DFT results

## Ba2Ag3In4Ge [P-4m2]
DFT-r2SCAN results
ρλ product along the least favorable axis: 38.5 ×10⁻¹⁶ Ω m²